Y$_{2}$FePuO$_{8}$ in #65; r2SCAN+U; energy above hull 151 meV/atom; density 6.16 g/cm³; formation energy with spin-orbit coupling -2.908 eV/atom